At the r²SCAN level, monoclinic Cu2CdGeTeS3 [Cm, No. 8] (remark: signs depend on the cell's orientation) shows a piezoelectric strain coefficient d31 of -0.2 pC/N, a piezoelectric strain coefficient d32 of -2.6 pC/N, a piezoelectric strain coefficient d33 of 3.3 pC/N and a piezoelectric strain coefficient d35 of -0.7 pC/N.

According to GGA-PBEsol, HfMn2Al5 [I4/mmm] has a majority-spin plasma energy of 2.2 eV, a N(EF) for majority spin of 0.21 per eV per atom, a λep for majority-spin carriers of 0.21, a majority-spin transport electron-phonon coupling constant of 0.21, a spin-resolved plasma frequency (minority channel) of 2.4 eV and a Fermi-level DOS of minority-spin electrons of 0.22 per eV per atom.

According to r2SCAN+U and HSE06, BaMo2(P2O7)2 [C2/c] has an electronic contribution to the dielectric constant of 2.96, an ionic dielectric constant of 6.39, an index of refraction (n) of 1.72, an optical birefringence of 0.030, an optical reflectivity at photon energies below Eg of 0.070 and an electronic polarizability of 26.3 Å³ per formula unit.

At the r2SCAN and r2SCAN+rVV10 level, orthorhombic Ge2SeS [Pmc2_1, No. 26] shows an index of refraction for a-polarized light of 3.508, an index of refraction for b-polarized light of 3.385 and a n (E ∥ c) of 3.421.